amorphous In-Ga-Zn-O (In:Ga:Zn = 2:1:1), O atom (bonded to 1 In, 2 Ga and 1 Zn; 3.89 Å from the defect) at interstitial H (charge -1; as a hydroxyl; nearest metals In at 2.6 Å, In at 2.7 Å, Zn at 2.8 Å, Ga at 2.8 Å and Zn at 3.2 Å) by r²SCAN (remark: such values missed their lab check; a learned potential made the glass; it may ionize in a larger cell; metals trap two of the electrons, and in HSE06 such forms are almost never as stable as charge +1) -> ¹⁷O QCC (C_Q) -3.17 MHz, asymmetry η<sub>Q</sub> of the quadrupole coupling tensor 0.82
PtF₆ + AlCl₃ → PtClF₅ + AlCl₂F (gas-phase ligand exchange) by ωB97M-V//ωB97X-D3(BJ) (remark: not checked against measurements; strong spin-orbit coupling is left out) -> enthalpy of reaction at 298 K -102.9 kJ mol⁻¹, Δ<sub>r</sub>G(100 °C, 1 bar) -112.5 kJ mol⁻¹, Δ<sub>r</sub>G(200 °C, 1 bar) -115.2 kJ mol⁻¹, Δ<sub>r</sub>G(300 °C, 1 bar) -117.8 kJ mol⁻¹, Δ<sub>r</sub>G(400 °C, 1 bar) -120.5 kJ mol⁻¹
Ru(cyclo[CH2CHCHCHCHCH]) adsorbed on Ru(0001) by r²SCAN+rVV10//rev-vdW-DF2 (remark: the same calculation in rev-vdW-DF2 missed its lab check) -> energy of formation from Ru(s), CH<sub>4</sub>(g) and H<sub>2</sub>(g) 6.30 eV
tetragonal BTO [P4mm], W substitutional on Ba (W<sub>Ba</sub>) by DD-RSH-CAM (remark: the perfect host is probably unstable at 0 K) -> 0–0 transition energy for hole capture starting from charge state +3 2.71 eV, E<sub>rel</sub> (h⁺ capture at q = +3) 0.91 eV, average phonon energy ⟨ħω⟩ for hole trapping at a defect of charge +3 81 meV, classical hole capture barrier from the configuration coordinate diagram (initial charge +3) 0.90 eV, PL peak position for radiative hole capture by the +3 charge state 1.81 eV, full width at half maximum of the emission band at 300 K for hole capture at charge +3 0.67 eV
amorphous HfO<sub>2</sub> with 6.7 OH per 100 Å² of surface, reaction O-[C3H9Si]* + Hf(MeCp)2Me(OMe) → O-Hf(MeCp)2(OMe)* + [C3H9Si]Me (Hf(MeCp)2Me(OMe) = methoxo(methyl)bis(methylcyclopentadienyl)hafnium) at a full inhibitor layer of (dimethylamino)trimethylsilane (bound by SiMe3(NMe2) + H* → SiC3H9* + C2H7N; 2.5 per nm²), 1.19 nm² supercell by r²SCAN+rVV10 (remark: not checked against measurements; a higher saddle may lie on the way; a spectator ligand has slipped on or left its metal; an unconfirmed saddle; one patch of a glass that a learned potential made) -> transition-state energy referenced to the reactants at infinite separation 2.81 eV, activation energy from the adsorbed state 3.63 eV
clean p(2×2)-reconstructed Ge(100) surface with asymmetric (buckled) dimers after uptake of 4.7 F atoms/nm², 1.28 nm² surface cell by r²SCAN+rVV10 -> mean atoms-in-molecules (AIM) charge by Bader partitioning for added F with Ge coordination number 1 -0.70 e, mean length of the F-Ge bonds formed by added F with Ge coordination number 1 1.740 Å
an O vacancy near the interface of amorphous HfO2 on amorphous InGaZn4O7, 2.7 Å into the amorphous InGaZn4O7 from interface 1, total charge +2, reaction: H in the O vacancy + H on a nearby anion → the vacancy + H2 by HSE06 + transition-state theory with a kT/h prefactor (remark: one path at one site in one model; not checked against measurements) -> lg(k<sub>f</sub>/s⁻¹), ZPE-corrected, at 125 °C 6.0, lg(k<sub>f</sub>/s⁻¹), ZPE-corrected, at 400 °C 9.0, log10(k<sub>rev</sub>/s⁻¹) with zero-point energy correction at 125 °C 10.8, log10(k<sub>rev</sub>/s⁻¹) with zero-point energy correction at 400 °C 11.9
gaseous Zr(MeCp)2(OMe), name: methoxobis(methylcyclopentadienyl)zirconium by B2GP-PLYP-D3(BJ)//ωB97X-D3(BJ) (remark: not checked against measurements) -> ionisation energy (vertical) 5.40 eV, adiabatic ionization energy 5.34 eV
an O vacancy near the interface of amorphous HfO2 on amorphous InGa3Zn2O8, 1.4 Å into the amorphous InGa3Zn2O8 from interface 1 by HISS (remark: one site in one model; a metastable level in HSE06; includes a wider rearrangement of the stack; the same calculation in HSE06 missed its lab check) -> defect level (+1/0) above E<sub>V</sub> of a-InGa<sub>3</sub>Zn<sub>2</sub>O<sub>8</sub> 2.44 eV
beta-silicon nitride [P6<sub>3</sub>/m], interstitial C atom (C<sub>i</sub>), spin-polarized, total moment 0 μB at charge state +2 and 1 μB at charge state +1 by DD-r²SCAN (remark: such barriers missed their lab check, and real ones can be far lower) -> classical hole trapping barrier from configuration-coordinate potential energy curves, defect charge +1 before capture 0.04 eV, activation barrier for capture of a hole at charge +1, Marcus model 0.00 eV
single Sr atom on free-standing monolayer 1H-MoS<sub>2</sub> with a V_MoS6 vacancy complex (one Mo and its six S neighbours missing) by r²SCAN+rVV10 (remark: not checked against measurements; the empty opening is metastable; leaving the opening costs more) -> E<sub>b</sub> for penetration through the sheet, from the landing site 1.35 eV
diamond cubic silicon, interstitial Re atom (Re<sub>i</sub>), charge 0, spin 1/2, about D2 symmetry, nucleus: Si with 4 Si at 2.35 to 2.36 Å, 4.5 Å from the atom with the most spin, mean of 4 alike, the higher in isotropic coupling's size of 2 such by r²SCAN on HSE06 geometries (remark: sensitive to the k-mesh) -> net spin within the atom's Voronoi cell 0.008 electrons